DFT results

Within PBEsol ΔSCF on r2SCAN+rVV10 geometries, a surface Si atom (bonded to 4 Ni and Si, and to Al of the adsorbate; 0.2 Å above the adsorbate-free surface's top heavy atom) beside reacted AlMe2(OiPr) (split into C4H10AlO (on Ni and Si) and CH3 (on Si)) on clean NiSi(010) slab (Miller indices referred to the Pnma cell with b shortest) (coverage 0.44 per nm²) (remark: its lab check passed, but had no case like this; the thin slab distorts; the surface is metastable, as it has a lower form; other products may be lower) is found to have a Si 2p3/2 binding energy (referenced to the Fermi level, calibrated to one measured line) of 98.99 eV and a ΔBE(Si 2p3/2) vs. the substrate peak of -0.77 eV.
A surface Si atom (bonded to H and 2 Si, and to O of the adsorbate; 0.1 Å above the adsorbate-free surface's top heavy atom; one of 2 alike) beside reacted H2O2 (split into O (on Si) and H2O (with no bond to the surface)) on Si(100)-(2×1), with one H on each dimer atom (coverage 0.85 per nm²) was studied in HSE06 ΔSCF on r2SCAN+rVV10 geometries (remark: other products may be lower), where its EB(Si 2p3/2) (adsorbate-free surface E_vac = 0, calibrated to one experimental line) equals 105.13 eV and its ΔBE(Si 2p3/2) vs. the substrate peak equals 1.22 eV.